Calculated properties

At the one-shot HSE06 on r²SCAN+rVV10 orbitals and geometries level, a substrate-free ZrO₂ film with a thickness of 6 cation layers, cut parallel to the (101) plane of the polar Pca21 crystal (polarization along c, per 37 Å² cell: 3 H₂O on each side, 1 H⁺ removed from the positive side and added to the negative side) (remark: this method missed its lab check; sensitive to the arrangement of H; the k-mesh can miss a band edge) shows an ionization energy from the bulk VBM at the positive polar surface of 6.19 eV.
At the r²SCAN level, Pd migration along the Ti-terminated Ir(111)/TiN(111) coincidence interface (periodic interface cell with 16:13 surface cells, 13.9° between the lattices, TiN strain 0.8% × 0.8%) (remark: this method missed its lab check; an idealized interface; metastable, as the host can rebuild around the defect) shows an E_seg relative to the most stable bulk Ir site (negative = bound) of -0.25 eV.
According to LAK on r²SCAN geometries, a Zn atom (bonded to 4 O; 3.52 Å from the defect) at interstitial H (charge -1; as H on metal; nearest metals Zn at 1.7 Å, Zn at 1.7 Å, Zn at 2.6 Å, Zn at 2.7 Å and Zn at 2.9 Å) in non-crystalline In-Zn oxide of metal composition In:Zn = 1:2 (remark: such values missed their lab check; a learned potential made the glass; usually not the lowest form at this charge; includes a lasting rearrangement of the glass) has a ⁶⁷Zn quadrupolar coupling constant C_Q of 25.4 MHz.
According to r²SCAN, HfO₂ (space group Pca2₁, no. 29) (polar orthorhombic cell, lattice parameters b < c < a, [100] uniaxial tension, remaining stresses fully relaxed) has a lateral strain normal to both the tensile axis and [010] at 1% elongation of -0.2 %, a lateral strain normal to both the tensile axis and [010] at 2.5% elongation of -0.4 %, a lateral strain normal to both the tensile axis and [010] at 3.8% elongation of -0.5 %, a lateral strain normal to both the tensile axis and [010] at 4.4% elongation of -0.4 % and a lateral strain normal to both the tensile axis and [010] at 5% elongation of -0.3 %.